DFT results

Calculations on Cl_O (site 1 of 4) in tetragonal BaNb7O9 (P4/mmm, #123) (1/18 substitution) with DFT (PBEsol) yield a substitution energy of 3.33 eV.
Calculations on La_Ca in trigonal CaInAlF6 (P312, #149) (1/6 substitution) with mBEEF (remark: doubtful: it includes the strain energy of another functional's geometry) yield a substitution energy of 1.30 eV.
With MACE-MPA-0 (machine-learned potential), we obtain for P substituting for Se in Mo2SeTe3 (P2/m) (1 in 4) (remark: doubtful: it includes the strain energy of another functional's geometry) a substitution energy of 0.99 eV.
Calculations on Au_Pd in cubic Pd2NiZn (Fm-3m, #225) (1/16 substitution) with DFT (PBEsol) yield a substitution energy of 0.25 eV.
With PET-MAD-S 1.6 (machine-learned potential), we obtain for I_Se in triclinic Pd5Se2 (P-1, #2) (1/8 substitution) a substitution energy of 1.10 eV.
With DFT (r2SCAN), we obtain for Pb_Nb in Z phase (NbCrN) (1/8 substitution) a substitution energy of 6.80 eV.
Calculations on Zn_Ga in monoclinic Au5Ga2Ge2 (C2/m, #12) (1/6 substitution) with DFT (r2SCAN) yield a substitution energy of -0.09 eV.
Calculations on As substituting for N (site 1 of 3) in Y2Sc3InN6 (C2) (1 in 18) with r2SCAN+D3(BJ) yield a substitution energy of 3.83 eV.